{"formula": "Si(OEt)4 adsorbed on hydroxylated bixbyite Y2O3(111), with 3.1 bridging OH per nm²", "case": "not dissociated, surface concentration 0.52E14 cm-2", "xc": "HSE06-D3//r2SCAN+rVV10", "remark": "not checked against measurements", "adsorption energy (negative if bound) [eV]": -2.82}
{"formula": "α-cristobalite SiO₂ (101) with silanol number αOH = 4.9 nm⁻² (single silanols)", "case": "O atom (in C2H6InO3; bonded to 2 O) of the adsorbed product of the step O-InMe2* + O3 → O-InMe(CH2-OOOH)* (earlier: InMe3 binds at O-H and loses Me as CH4), adsorbate coverage of 0.61 per nm²", "xc": "r2SCAN on r2SCAN+rVV10 geometries", "remark": "the product may have lower forms; less sure, as electrons probably drifted into a level that the hole pulls down", "Bader charge of O (with the core hole, counting its charge) [e]": -0.02, "adsorbate's gain of Bader electrons with the core hole (which overstates the charge transfer)": 0.14}
{"formula": "Hf (single atom) / free-standing pristine 1L 1H-MoTe₂", "xc": "HSE06+rVV10 on r2SCAN+rVV10 geometries", "remark": "not checked against measurements; the top is a crossing of two electronic states; a trap on the path costs more to leave; assumes that the spin changes freely", "barrier to pass through the sheet from where it lands [eV]": 0.37}
{"formula": "a-Al₂O₃ with an OH site density of 7.2 sites/nm²", "case": "reaction Hf(MeCp)2Me2 → Hf(MeCp)2Me* + Me* (Hf(MeCp)2Me2 = dimethylbis(methylcyclopentadienyl)hafnium), A = 2.22 nm² per cell", "xc": "HSE06-D3(BJ)//r2SCAN+rVV10", "remark": "r2SCAN+rVV10 missed its lab check on barriers; a lower path may exist; one patch of a glass that a learned potential made; the slab has a lower form", "transition-state energy (relative to the separated reactants) [eV]": -0.12}
{"formula": "Si₃₆N₂₂C₂₈H₅₄ model of a-SiCN:H at 39 at% H", "case": "reaction Si-N + H2 → Si-H + H-N of one molecule with one Si-N bond, at one 1.78 Å bond picked as typical, with the attacked Si bonded to 3 N and 1 C, and the leaving N to 3 Si at angles of 120° and 125° to the bond, in the product", "xc": "r2SCAN+rVV10", "remark": "the glass is a bond-switching model", "distance from the attacked Si to the leaving N [Å]": 2.94, "distance from the attacked Si to the molecule's attacking H [Å]": 1.45, "distance from the molecule's attacking H to the transferred H [Å]": 1.78, "distance from the leaving N to the transferred H [Å]": 1.02}
{"formula": "Si-terminated IrSi(011) bearing a NH adlayer (axes b < a < c)", "case": "in-plane cell area 1.57 nm²", "xc": "rev-vdW-DF2", "remark": "the surface itself rearranges; the thin slab's top layer has slid", "work function (13.3 per nm²) [eV]": 4.12, "mean Bader charge per adsorbate (13.3 per nm²) [e]": -1.13}
{"formula": "gas-phase reaction TeH(nPr) → TeH + nPr", "xc": "a collision-limit estimate on r2SCAN-D4//PBE0-D3(BJ)", "remark": "not checked against measurements; spin-orbit coupling is treated only roughly", "log10 of an upper bound on the high-pressure rate constant in s⁻¹ (200 °C)": -3.4, "log10 of an upper bound on the high-pressure rate constant in s⁻¹ (300 °C)": 0.3, "log10 of an upper bound on the high-pressure rate constant in s⁻¹ (400 °C)": 2.9}
{"formula": "the reaction SiHOC(CH3)(CHC(CH3)(O))* → acac* + SiH* on Ir(111)", "case": "acac: acetylacetonate", "xc": "rev-vdW-DF2", "O-Si distance in the transition state (breaking bond) [Å]": 2.42, "magnitude of the transition state's imaginary frequency (rigid slab) [cm-1]": 186, "net Bader charge on the adsorbate in the transition state [e]": 0.52, "zero-point correction to the forward barrier [eV]": -0.05}
{"formula": "Mo(110), with half a layer of O in threefold hollows (2×1)", "case": "C atom (bonded to O and Ru, and to 2 Mo of the surface) of intact adsorbed tricarbonyl(1,3-cyclohexadiene)ruthenium, coverage 0.89 per nm²", "xc": "RPBE ΔSCF on r2SCAN+rVV10 geometries", "remark": "not checked against measurements; at best metastable, as a reacted form is lower", "core-level C 1s binding-energy shift (relative to C bonded to O and Ru in gaseous Ru(chd)(CO)3, after adding the adsorbate-free surface's work function) [eV]": -2.50}
{"formula": "gaseous CF3CH=CF2", "case": "name: 1,1,3,3,3-pentafluoropropene", "xc": "ωB97M-V//ωB97X-D3(BJ)", "remark": "not checked against measurements", "anion vertical detachment energy [eV]": 1.65}
{"formula": "CF₃C(O)CC(O)CFO adsorbed on the Cu (111) facet", "xc": "RPBE//rev-vdW-DF2", "remark": "the same calculation in rev-vdW-DF2 missed its lab check", "formation energy (against H2O(g), CH4(g), HF(g) and H2(g)) [eV]": 12.71}
{"formula": "clean monoclinic HfO₂(001)", "case": "ordered monolayer of the thiol C6H6S (R-SH → RS* + H*, R = phenyl, H* on a surface anion)", "xc": "BEEF-vdW on rev-vdW-DF2 geometries", "remark": "not checked against measurements; a small difference, which magnifies errors; at one density or more, includes a rearrangement of the surface", "reaction energy per added molecule (on going from 2.53 to 3.79 per nm², negative if favourable) [eV]": -0.3}
{"formula": "rock salt GaN with In on 50% of the cation sites", "case": "stress-free, one quasi-random Ga24In24N48 cell", "xc": "r2SCAN+rVV10", "volume per cation site [Å³]": 22.55}
{"formula": "N₂ adsorbed on Ru(0001) with an O precoverage of 11.8 nm⁻²", "case": "in-plane cell area 1.02 nm²", "xc": "rev-vdW-DF2", "shortest bond from adsorbate N to surface Ru [Å]": 2.02, "N-N bond length within the adsorbate [Å]": 1.11}
{"formula": "amorphous In-Ga-Zn oxide (In:Ga:Zn = 2:3:1)", "case": "In atom (bonded to 6 O; 3.63 Å from the defect) at an O vacancy holding one H (charge -1; as H on metal; the missing O was bonded to 1 In and 2 Ga; nearest metals Ga at 2.0 Å, In at 2.1 Å, Ga at 2.2 Å, Ga at 2.6 Å and Ga at 3.4 Å)", "xc": "r²SCAN", "remark": "not checked against measurements; a learned potential made the glass; it may ionize in a larger cell; metals trap two of the electrons, and in HSE06 such forms are almost never as stable as charge +1; without the cell's charged background, about 0.2 eV higher per unit of positive charge; with the core hole its sign may differ", "initial-state In 1s binding-energy shift (relative to its element's mean in the defect-free film) [eV]": -0.20, "initial-state In 1s binding-energy shift (relative to the same atom without the defect) [eV]": -0.14}
{"formula": "amorphous Si₃N₄ with surface densities of 4.3 NH₂ and 4.3 NH per nm²", "case": "acetylacetone (enol) adsorbed, A = 1.16 nm² per cell", "xc": "r2SCAN+rVV10", "remark": "one patch of a glass that a learned potential made; the slab has a lower form", "change in the cell's dipole moment on adsorption (positive if its positive end points outward) [e Å]": 0.23, "zero-point correction to the adsorption energy [eV]": 0.04, "harmonic entropy of adsorption (250 °C, 1 bar) [J/(mol K)]": -177}
{"formula": "sulfur substituted for silicon at the Σ11 (113)[11̄0] symmetrical tilt grain boundary in fluorite-structured NiSi₂", "case": "solute on the roomiest Si site, 0.72 nm² of boundary per solute atom", "xc": "r²SCAN", "remark": "not checked against measurements", "segregation energy from a substitutional site in bulk NiSi2 (negative if bound) [eV]": -1.67}
{"formula": "O-O dimer formed by self-trapped holes (peroxide, defect charge +2) in an amorphous oxide with cation ratio In:Ga:Zn = 2:1:1", "case": "charge +2, as a peroxide ion, with O bonded to Zn at 2.08 Å, In at 2.25 Å, and O bonded to In at 2.20 Å, In at 2.26 Å", "xc": "r²SCAN", "remark": "a learned potential made the glass; the holes would rather be in the valence band", "O-O bond length [Å]": 1.498, "highest harmonic wavenumber of the defect's atoms, with the host held [cm-1]": 809, "mean Bader charge of that O [e]": -0.70}
{"formula": "amorphous In-Ga-O with In:Ga = 1:1", "case": "O atom (bonded to 3 Ga; 3.73 Å from the defect) at interstitial H (charge -1; as a hydroxyl; nearest metals Ga at 2.4 Å, Ga at 2.5 Å, In at 2.7 Å, In at 2.7 Å and Ga at 2.7 Å)", "xc": "r²SCAN", "remark": "such values missed their lab check; a learned potential made the glass; metals trap two of the electrons, and in HSE06 such forms are almost never as stable as charge +1; includes a lasting rearrangement of the glass", "quadrupole coupling C_Q of ¹⁷O [MHz]": 5.47, "field-gradient asymmetry η": 0.32}
{"formula": "2H-WSe2 (P63/mmc) with Nb on 4.17% of the W sites (6.7×10²⁰ cm⁻³)", "case": "bulk layered crystal, periodic array of neutral dopants, at the undoped r2SCAN+rVV10 lattice, no spin-orbit coupling", "xc": "LAK on r2SCAN+rVV10 geometries", "remark": "the same calculation in HSE06 missed its lab check", "calculated change in the band gap (undoped host with as many holes in jellium) [eV]": 0.001}
{"formula": "monoclinic Ga₂O₃", "case": "Co_Ga center, Ga(oct) site, charge state 0, [defect] = 1 × 10²⁰ cm⁻³", "xc": "HSE06 (partly with r2SCAN force constants) + T-matrix and Boltzmann transport", "remark": "the same calculation in r2SCAN missed its lab check", "mean phonon-defect scattering rate (1.5 THz) [ns⁻¹]": 0.35, "mean phonon-defect scattering rate (2 THz) [ns⁻¹]": 1.2, "mean phonon-defect scattering rate (3 THz) [ns⁻¹]": 4.8, "mean phonon-defect scattering rate (4 THz) [ns⁻¹]": 22, "mean phonon-defect scattering rate (6 THz) [ns⁻¹]": 54}
{"formula": "2H-AlN", "case": "Ge_Al center, charge +1, atom: N with 1 Ge at 1.87 Å and 3 Al at 1.92 to 1.94 Å, 1.9 Å from the defect", "xc": "HSE06 ΔSCF on r2SCAN geometries", "remark": "such values missed their lab check", "core-level N 1s binding-energy shift (relative to the perfect crystal) [eV]": 1.25}
{"formula": "cyclo[CH(SiCl₃)CHCHCHCH]* → cyclo[CH(SiCl₂)CHCHCHCH]* + Cl* on Co/Si-terminated CoSi(100)", "xc": "r2SCAN+rVV10//rev-vdW-DF2", "remark": "the same calculation in rev-vdW-DF2 missed its lab check; DFT didn't follow the whole path; the slab's lower magnetic state isn't used", "activation barrier from the adsorbed reactant [eV]": 0.75, "energy of the transition state relative to the gas-phase reactant [eV]": -1.01}
{"formula": "gas-phase reaction ZnMe(nPr) → ZnHMe + propene", "xc": "PBE0-D3(BJ)", "remark": "not checked against measurements", "reaction enthalpy at 298 K [kJ/mol]": 102.7, "reaction entropy at 298 K and 1 bar [J/(mol K)]": 138}